{"formula": "ordered Cu2Si0.5Ge0.5S2Te", "sg": "Cm, #8", "xc": "r2SCAN meta-GGA", "mean distance from Ge to its 2 nearest neighbours [Å]": 2.236, "mean distance from Si to its 2 nearest neighbours [Å]": 2.135}